DFT results

r²SCAN gives the (100) surface plane of cubic UCr2Al20 [Fd-3m] (terminated by a half layer of Al, with Al beneath) an electron work function of 4.38 eV.

r²SCAN predicts that the (110) surface plane of monoclinic Cu2InSeS2 [Cc] (terminated by a half layer of S, with Cu and S beneath) has an electron work function of 5.66 eV.

r²SCAN gives the (0001) surface plane of shandite Co3Sn2S2 (Sn-terminated, with S beneath) an electron work function of 4.65 eV.

r²SCAN predicts that the (110) surface plane of tetragonal DyFe4Al8 [I4/mmm] (terminated by 2 Fe, with 2 Al beneath) has an electron work function of 4.03 eV.

r²SCAN predicts that the (110) surface plane of tetragonal BaMg2Ag4 [I4/mmm] (Ag-terminated, with 2 Mg beneath) has an electron work function of 3.92 eV.

r²SCAN predicts that the (01-12) surface plane of rhombohedral Ba2Mg17 [R-3m] (terminated by a half layer of Mg, with Ba beneath) has an electron work function of 3.20 eV.

r²SCAN gives the (001) surface of ZrRh2Pt [P4/mmm] (ending in ZrPt over 2 Rh) an electron work function of 4.60 eV.

r²SCAN gives the (001) surface plane of tetragonal Pt2CuIn [P4/mmm] (CuIn-terminated, with 2 Pt beneath) an electron work function of 4.15 eV.

r²SCAN gives the (10-10) surface of Co5Ni [P-62m] (ending in 2 Co over CoNi) an electron work function of 4.42 eV.

r²SCAN predicts that the (20-1) surface plane of monoclinic WN (tungsten mononitride) [Cm] (W-terminated, with W and N beneath) has an electron work function of 4.92 eV. When WN (phase not stated) is measured, the work function is 5 eV (capacitor top electrode material).

r²SCAN gives the (101) surface of HfRh4Zn2Ga [P4/mmm] (ending in 2 Zn over Rh) an electron work function of 4.37 eV.

r²SCAN gives the (10-11) surface of Rh [P63/mmc] (ending in Rh over Rh and Rh) an electron work function of 4.98 eV. When Rh (phase not stated) is measured, the work function is 4.8 eV (value at 0 K, vacuum thermionic emission).

r²SCAN predicts that the (0001) surface plane of trigonal PtAuIn2 [P-3m1] (In-terminated, with Pt beneath) has an electron work function of 3.79 eV.

r²SCAN gives the (101) surface plane of tetragonal SmMn2Si2 [I4/mmm] (Mn-terminated, with Si beneath) an electron work function of 4.08 eV.

r²SCAN predicts that the (100) surface plane of tetragonal RbCaFe4As4 [P4/mmm] (RbFe2As2-terminated, with CaFe2As2 beneath) has an electron work function of 3.47 eV.

r²SCAN predicts that the (310) surface plane of tetragonal Nb5Sb4 [I4/m] (terminated by Sb (out of NbSb), with Nb, Sb, Nb (out of NbSb) and Nb beneath) has an electron work function of 4.73 eV.

r²SCAN gives the (111) surface plane of cubic Sc2Ni [Fd-3m] (terminated by 3 Sc, with Ni beneath) an electron work function of 3.05 eV.

r2SCAN+rVV10 gives the (0001) surface plane of rhombohedral Ba2CuAl [R3m] (Ba-terminated, with CuAl beneath) an electron work function of 2.58 eV.

r2SCAN+rVV10 gives the (20-1) surface of Ge2SbTe4 [C2/m] (ending in Te over Ge) an electron work function of 4.90 eV.

r²SCAN predicts that the (001) surface plane of tetragonal Zr2NbPd [P4/mmm] (terminated by a half layer of Pd, with Zr beneath) has an electron work function of 4.07 eV.

r²SCAN gives the (110) surface plane of D03 Fe3Ga (Fe3Ga-terminated, with Fe3Ga beneath) an electron work function of 4.73 eV.

r²SCAN predicts that the (111) surface plane of half-Heusler TbNiSb (Sb-terminated, with Ni beneath) has an electron work function of 5.06 eV.

r²SCAN predicts that the (001) surface plane of tetragonal La2IrGa10 [I4/mmm] (terminated by a half layer of Ga, with Ga beneath) has an electron work function of 4.23 eV.

r²SCAN gives the (001) surface plane of triclinic Ag3SbF12 [P-1] (F-terminated, with F and F beneath) an electron work function of 8.70 eV.

r²SCAN predicts that the (001) surface of ZnMnScS4 [Imma] (ending in Mn2S4 over Zn) has an electron work function of 5.98 eV.

r²SCAN gives the (001) surface plane of orthorhombic ZnMnCrS4 [Imma] (Zn-terminated, with Cr2S4 beneath) an electron work function of 5.51 eV.

r²SCAN predicts that the (0001) surface plane of trigonal Ba6PdAg [P-31c] (terminated by 3 Ba, with Pd beneath) has an electron work function of 2.40 eV.

r²SCAN gives the (001) surface of La5Ge6 [Cmmm] (ending in La2Ge4 over La3Ge2) an electron work function of 3.54 eV.

r²SCAN gives the (101) surface plane of tetragonal LiSi2B [P42/nmc] (Li-terminated, with 2 Si beneath) an electron work function of 3.85 eV.

r²SCAN predicts that the (001) surface of Ba2BiIr3O12 [C2/m] (ending in Ba over 2 O) has an electron work function of 4.04 eV.

r²SCAN gives the (010) surface of ScZr2Cu3Al3 [Amm2] (ending in half a plane of ScCuAl over Al) an electron work function of 3.94 eV.

r²SCAN gives the (001) surface plane of orthorhombic NdYbS3 [Cmcm] (NdS-terminated, with S beneath) an electron work function of 4.61 eV.